Computed values

| Crystal | Space group | Theory | Result |
|---|---|---|---|
| ZrFeAs | I4/mmm | r²SCAN | interband ε2 (3 eV) 13; interband ε2 (5 eV) 9.8 |
| TaMo5 | P4/mmm | r²SCAN | interband ε2 (3 eV) 23; interband ε2 (5 eV) 19 |
| Y2PdSi | Amm2 | r²SCAN | interband ε2 (3 eV) 8.3; interband ε2 (5 eV) 8.0 |
| Sn6TeSe2S3 | C2/m | r²SCAN+rVV10 | interband ε2 (3 eV) 19; interband ε2 (5 eV) 6.7 |
| Sc2Mg2Ru | I4/mmm | r²SCAN | interband ε2 (0.5 eV) 78; interband ε2 (0.75 eV) 31; interband ε2 (1 eV) 27; interband ε2 (1.25 eV) 32; interband ε2 (1.5 eV) 28; interband ε2 (2 eV) 19 |
| Ho2Cu2In | P4/mbm | r²SCAN | interband ε2 (0.5 eV) 54; interband ε2 (0.75 eV) 31; interband ε2 (1 eV) 36; interband ε2 (1.25 eV) 29; interband ε2 (1.5 eV) 19; interband ε2 (2 eV) 16 |
| ZrTi3Fe2 | P4/mmm | r²SCAN | interband ε2 (3 eV) 19; interband ε2 (5 eV) 8.6 |
| ScTe | P-6m2 | r²SCAN+rVV10 | interband ε2 (3 eV) 9.1; interband ε2 (5 eV) 11 |
| ZrMnCoP2 | I-4m2 | r²SCAN | interband ε2 (0.5 eV) 52; interband ε2 (0.75 eV) 48; interband ε2 (1 eV) 36; interband ε2 (1.25 eV) 27; interband ε2 (1.5 eV) 21; interband ε2 (2 eV) 15 |
| La2Au4AlGe3 | P-4m2 | r²SCAN | interband ε2 (0.5 eV) 56; interband ε2 (0.75 eV) 34; interband ε2 (1 eV) 24; interband ε2 (1.25 eV) 18; interband ε2 (1.5 eV) 16; interband ε2 (2 eV) 20 |
| Ca3Ni2Ge8 | Cmmm | r²SCAN | interband ε2 (0.5 eV) 64; interband ε2 (0.75 eV) 31; interband ε2 (1 eV) 22; interband ε2 (1.25 eV) 21; interband ε2 (1.5 eV) 25; interband ε2 (2 eV) 23 |
| Ti4FeIr | P4/mmm | r²SCAN | interband ε2 (3 eV) 21; interband ε2 (5 eV) 11 |